Calculated properties

[r²SCAN+rVV10] Cd2ZnBeS4 [I-4], (103) face: surface energy = 0.83 J/m2